{"formula": "Ba2NbWO6", "sg": "Fm-3m", "xc": "hybrid DFT (HSE06)", "calculated direct gap Eg^dir [eV]": 0.96}
{"formula": "alpha-MoCl₂", "xc": "hybrid DFT (HSE06)", "calculated direct gap Eg^dir [eV]": 3.61, "calculated E_gap with SO coupling [eV]": 3.57}